{"formula": "reaction dmap* + HI* → Hdmap* + I* on Cu(111)", "case": "Hdmap: 1-dimethylamino-2-propanol, dmap: 1-dimethylamino-2-propoxide", "xc": "r2SCAN+rVV10//rev-vdW-DF2", "remark": "the same calculation in rev-vdW-DF2 missed its lab check; a lower path, on which other bonds change too, may exist", "activation energy relative to the separately adsorbed reactants [eV]": 0.47}
{"formula": "monoclinic hafnium(IV) oxide", "case": "Li–In complex (Li(i)–In(Hf)), charge +1, spin 1/2, about C1 symmetry, nucleus: O with 2 Hf at 2.07 to 2.11 Å, 1 In at 2.28 Å and 1 O at 2.33 Å, 2.33 Å from the atom with the most spin", "xc": "DD-PBE0 on HSE06 geometries", "¹⁷O hyperfine coupling (Axx + Ayy + Azz)/3 [MHz]": -48.0, "A_dip(¹⁷O) (A∥ = A_iso + 2A_dip) [MHz]": -69.7, "e²qQ/h for ¹⁷O [MHz]": -8.45, "Voronoi spin population of the atom [electrons]": 0.432}
{"formula": "Si(100)-(2×1), with one H on each dimer atom", "case": "reaction Si-H* + Mn(iPr-amd)2 → Si-Mn(iPr-amd)* + HiPr-amd (ligand exchange on a hydrogen-ended surface; iPr-amd = N,N'-diisopropylacetamidinato), 1.18 nm² cell", "xc": "r2SCAN+rVV10", "remark": "not checked against measurements", "binding energy before reaction (negative if bound) [eV]": -0.82, "reaction energy from separated reactants to separated products [eV]": 0.48, "E_rxn at the most stable site found (separated products vs. separated reactants) [eV]": 0.30, "reaction energy excluding product desorption (separated reactants to adsorbed products) [eV]": -1.13, "E_des of the gaseous product [eV]": 1.61}
{"formula": "pristine Ir(111) slab", "case": "band of the Ir-C stretch of CH2 bonded to C and Ir (one mode per cell) at the reacting site after the step ZnEt2 → ZnEt* + Et*, A_cell = 1.0 nm²", "xc": "rev-vdW-DF2", "remark": "not checked against measurements; the product may have lower forms", "surface-normal component of the infrared intensity per cell [km/mol]": 0.2}